DFT results

HSE06 on r2SCAN geometries gives an O atom (bonded to 2 In and 2 Zn; to 1 In and 2 Zn without the defect; 3.79 Å from the defect) at an O vacancy holding one H (charge +1; as H on metal; the missing O was bonded to 2 Ga and 1 Zn; nearest metals Ga at 1.7 Å, Zn at 1.8 Å, Ga at 2.1 Å, Zn at 3.6 Å and In at 3.6 Å) in melt-quenched amorphous InGaZnO₄ (quench rate 3 K/ps) (remark: such values missed their lab check; a learned potential made the glass; includes a lasting rearrangement of the glass) a ¹⁷O quadrupole coupling C_Q (eQV_zz/h) of -2.32 MHz.